Ge₃Si₃N₈ in P6̄, no. 174, neutral Fᵢ, 28-atom cell by DFT-r2SCAN (remark: doubtful: a missing or small moment may come from starting with too little spin, or none) => calculated widest gap near the Fermi level 3.837 eV, calculated gap between filled and empty levels 0.000 eV
HfAg₄Zn₅ in P4/mmm, no. 123 by PET-MAD-S 1.6 (machine-learned potential) => formation energy -0.1 eV per atom
As2OS2 in P1 by r²SCAN+D3(BJ) => calculated widest gap near the Fermi level 1.274 eV, calculated gap between filled and empty levels 1.274 eV
(111) Cs₂PoI₆ surface in Fm3̄m, no. 225, 13.5 Å film by r²SCAN+rVV10 => ionization energy 6.0 eV